First-principles data

In3AlN3Sb (space group Pm) was studied in DFT-PBEsol, where its formation enthalpy equals -0.2 eV per atom.